At the r²SCAN with independent particles and HSE06's gap, at long wavelengths level, cubic ZrRaO₃ (Pm3̄m) shows a zero-frequency birefringence at the independent-particle level of 0.000 and a static refractive index in the independent-particle approximation of 2.06.
At the r²SCAN with independent particles and HSE06's gap, at long wavelengths level, YSc(BO3)2 (R-3) shows a zero-frequency birefringence at the independent-particle level of 0.055 and a static refractive index in the independent-particle approximation of 1.77.
According to an independent-particle absorption spectrum (r²SCAN, shifted to HSE06's gap), orthorhombic NaAs (P2₁2₁2₁) has a zero-frequency birefringence at the independent-particle level of 0.371, a difference in optical absorption threshold between polarizations of 0.43 eV, a static refractive index in the independent-particle approximation of 2.93, a high-frequency dielectric constant ε_∞ in the independent-particle approximation of 8.61 and a calculated absorption onset offset E_onset − E_g of 0.09 eV.
At the r²SCAN with independent particles and HSE06's gap, at long wavelengths level, Mg3Te2Se (Cc) shows a zero-frequency birefringence at the independent-particle level of 0.003 and a static refractive index in the independent-particle approximation of 2.23.
According to r²SCAN with independent particles and HSE06's gap, at long wavelengths, trigonal Cd₂BaP₂ (P3̄m1) has a zero-frequency birefringence at the independent-particle level of 0.075 and a static refractive index in the independent-particle approximation of 3.14.
At the r²SCAN with independent particles and HSE06's gap, at long wavelengths level, orthorhombic InO₂H (Pmn2₁) shows a zero-frequency birefringence at the independent-particle level of 0.009 and a static refractive index in the independent-particle approximation of 1.88.
At the r²SCAN+U with independent particles and r²SCAN+U's gap, at long wavelengths level, double perovskite WMnBa₂O₆ shows a zero-frequency birefringence at the independent-particle level of 0.000 and a static refractive index in the independent-particle approximation of 2.22.
At the r²SCAN+rVV10 with independent particles and HSE06's gap, at long wavelengths level, chalcopyrite MgGeAs₂ shows a zero-frequency birefringence at the independent-particle level of 0.067 and a static refractive index in the independent-particle approximation of 3.13.
According to r²SCAN with independent particles and HSE06's gap, at long wavelengths, triclinic TaTe₄I (P1̄) has a zero-frequency birefringence at the independent-particle level of 0.737 and a static refractive index in the independent-particle approximation of 4.12.
At the an independent-particle absorption spectrum (r²SCAN, shifted to HSE06's gap) level, LaCrOTe2 (Pnma) shows a zero-frequency birefringence at the independent-particle level of 0.538, a difference in optical absorption threshold between polarizations of 0.07 eV, a static refractive index in the independent-particle approximation of 3.42, a high-frequency dielectric constant ε_∞ in the independent-particle approximation of 11.73, a theoretical maximum solar cell efficiency for a film 50 nm thick of 10.4 % and a calculated absorption onset offset E_onset − E_g of 0.67 eV.
According to r²SCAN with independent particles and HSE06's gap, at long wavelengths, Cd2TeS (P3m1) has a zero-frequency birefringence at the independent-particle level of 0.037 and a static refractive index in the independent-particle approximation of 2.52.
At the r²SCAN with independent particles and HSE06's gap, at long wavelengths level, monoclinic Zn₂Cd₂TeSe₃ (C2) shows a zero-frequency birefringence at the independent-particle level of 0.025 and a static refractive index in the independent-particle approximation of 2.55.